Computed values

Crystal  Symmetry  Case  Functional  Remark  Result
alpha-pentatantalum trisilicide  I4/mcm, no. 140  Pb_Si center (9-fold site), 16.7% Pb-doped  BLYP  -  DOS near E_F (about ±0.4 eV) 0.406 states/eV per atom
tetragonal LaSb (lanthanum monoantimonide)  P4/mmm, no. 123  (1 1 0) slab, film thickness 14.6 Å  HSE06  doubtful  DOS near E_F (about ±0.2 eV) 0.321 states/eV per atom
hexagonal CaCdPH  P63mc, no. 186  (11-20) slab, film thickness 4.2 Å  r²SCAN  -  theoretical energy gap 2.39 eV
tetragonal ordered Mo0.5W0.5O3  P4mm, no. 99  -  WC  -  formation energy from the elements -2.06 eV/atom
orthorhombic Hf6CoPd2  Amm2, no. 38  (0 1 0) slab, film thickness 20.6 Å  HSE06  -  work function 4.26 eV
tetragonal La2Rh3ZnP4  P-4m2, no. 115  -  r²SCAN  -  a-axis lattice constant 4.226 angstrom; length of lattice vector c 9.662 angstrom
monoclinic Ca2MoO5  C2, no. 5  (1 0 0) slab, film thickness 4.3 Å  PBEsol  -  conduction band minimum below the vacuum level 2.18 eV
orthorhombic CaCoGa4  Pmma, no. 51  V_Ca (q = 0) center, 24-atom host supercell  r²SCAN  -  average outward displacement of the defect's nearest neighbors -0.080 angstrom; maximum displacement of a host atom from its unrelaxed position 0.110 angstrom